{"compound": "AsCaSbZn2", "space_group": "P3m1", "method": "DFT-PBEsol", "lowest ω_opt(Γ) (< 0 if imaginary) [1/cm]": 71.38}
{"compound": "Hf2S6Zr", "space_group": "C2/m", "method": "PET-OMAD-S+D3(BJ) (machine-learned potential)", "lowest ω_opt(Γ) (< 0 if imaginary) [1/cm]": 58.87}
{"compound": "Hf4TiC5", "space_group": "C2/m", "method": "PET-MAD-S 1.6 (machine-learned potential)", "lowest ω_opt(Γ) (< 0 if imaginary) [1/cm]": 120.9}
{"compound": "ZrGeO4", "space_group": "Cmmm", "method": "DFT-PBEsol", "lowest ω_opt(Γ) (< 0 if imaginary) [1/cm]": 122.7, "average ε_∞": 4.934, "direction-averaged n(0)": 2.221}
{"compound": "HfTi2N3", "space_group": "I4/mmm", "method": "PET-OMAD-S (machine-learned potential)", "lowest ω_opt(Γ) (< 0 if imaginary) [1/cm]": 154.4}
{"compound": "MgCd2ZnS4", "space_group": "P3m1", "method": "DFT-PBEsol", "lowest ω_opt(Γ) (< 0 if imaginary) [1/cm]": 32.09, "average ε_∞": 5.615, "direction-averaged n(0)": 2.370}
{"compound": "InGaSSe", "space_group": "Cm", "method": "PET-OMAD-S+D3(BJ) (machine-learned potential)", "lowest ω_opt(Γ) (< 0 if imaginary) [1/cm]": 42.30}
{"compound": "B4N3P", "space_group": "Cm", "method": "DFT-PBE", "lowest ω_opt(Γ) (< 0 if imaginary) [1/cm]": 312.6}
{"compound": "Hg2In", "space_group": "I4/mmm", "method": "PET-OMat-S (machine-learned potential)", "lowest ω_opt(Γ) (< 0 if imaginary) [1/cm]": 46.46}
{"compound": "NaLiS2", "space_group": "C2/m", "method": "PET-OMat-S (machine-learned potential)", "lowest ω_opt(Γ) (< 0 if imaginary) [1/cm]": 68.89}
{"compound": "NbSi6Ta2", "space_group": "C222", "method": "PET-MAD-S 1.6 (machine-learned potential)", "lowest ω_opt(Γ) (< 0 if imaginary) [1/cm]": 128.6}
{"compound": "InAl4P3As2", "space_group": "R3m", "method": "DFT-PBE", "lowest ω_opt(Γ) (< 0 if imaginary) [1/cm]": 48.57}
{"compound": "CdNa2Se4Sn", "space_group": "C2/m", "method": "PET-OMat-S (machine-learned potential)", "lowest ω_opt(Γ) (< 0 if imaginary) [1/cm]": 58.98}
{"compound": "Bi2SSb2Te5", "space_group": "Cm", "method": "DFT-PBEsol", "lowest ω_opt(Γ) (< 0 if imaginary) [1/cm]": 27.25}
{"compound": "CoCu", "space_group": "P-6m2", "method": "EAM (force field)", "lowest ω_opt(Γ) (< 0 if imaginary) [1/cm]": 118.1}
{"compound": "InGa3Se4", "space_group": "P21/m", "method": "PET-OMAD-S+D3(BJ) (machine-learned potential)", "lowest ω_opt(Γ) (< 0 if imaginary) [1/cm]": 22.07}
{"compound": "ZrSnS4", "space_group": "P2/m", "method": "DFT (LDA)", "lowest ω_opt(Γ) (< 0 if imaginary) [1/cm]": 45.14}
{"compound": "InAlNSb", "space_group": "R3m", "method": "PET-MAD-S 1.6 (machine-learned potential)", "lowest ω_opt(Γ) (< 0 if imaginary) [1/cm]": 71.74}
{"compound": "Al2CoNi", "space_group": "P2_1", "method": "MEAM (force field)", "lowest ω_opt(Γ) (< 0 if imaginary) [1/cm]": 129.5}
{"compound": "NaLiTi2O4", "space_group": "C2/m", "method": "MACE-MPA-0 (machine-learned potential)", "lowest ω_opt(Γ) (< 0 if imaginary) [1/cm]": 97.01}
{"compound": "Pb4Pt", "space_group": "Ccce", "method": "DFT-PBEsol", "lowest ω_opt(Γ) (< 0 if imaginary) [1/cm]": 28.98}
{"compound": "Pd2Se3Te", "space_group": "P2_1", "method": "DFT-PBEsol", "lowest ω_opt(Γ) (< 0 if imaginary) [1/cm]": 60.99}
{"compound": "GaMgO4Sc", "space_group": "R3m", "method": "MACE-MPA-0 (machine-learned potential)", "lowest ω_opt(Γ) (< 0 if imaginary) [1/cm]": 113.5}
{"compound": "Hf2S10Zr3", "space_group": "C2/m", "method": "PET-OMAD-S+D3(BJ) (machine-learned potential)", "lowest ω_opt(Γ) (< 0 if imaginary) [1/cm]": 60.48}
{"compound": "AsBaBr", "space_group": "Cc", "method": "PET-OMat-S (machine-learned potential)", "lowest ω_opt(Γ) (< 0 if imaginary) [1/cm]": 34.83}
{"compound": "iron palladium", "space_group": "P6_3/mmc", "method": "DFT-PBEsol", "lowest ω_opt(Γ) (< 0 if imaginary) [1/cm]": 71.91}
{"compound": "NbW4", "space_group": "Fmmm", "method": "MACE-MPA-0 (machine-learned potential)", "lowest ω_opt(Γ) (< 0 if imaginary) [1/cm]": 71.40}
{"compound": "AlN4ScY2", "space_group": "R3m", "method": "DFT-PBE", "lowest ω_opt(Γ) (< 0 if imaginary) [1/cm]": 111.4}
{"compound": "HfRu2Sc", "space_group": "P4/mmm", "method": "PET-OMAD-S (machine-learned potential)", "lowest ω_opt(Γ) (< 0 if imaginary) [1/cm]": 108.6}
{"compound": "Mg4ZnO5", "space_group": "Immm", "method": "DFT-PBE", "lowest ω_opt(Γ) (< 0 if imaginary) [1/cm]": 130.5}
{"compound": "zinc silicate", "space_group": "Pbam", "method": "rigid-ion Morse (force field)", "lowest ω_opt(Γ) (< 0 if imaginary) [1/cm]": 98.92}
{"compound": "Ge2PdPt", "space_group": "Pmn2_1", "method": "MACE-MPA-0 (machine-learned potential)", "lowest ω_opt(Γ) (< 0 if imaginary) [1/cm]": 56.18}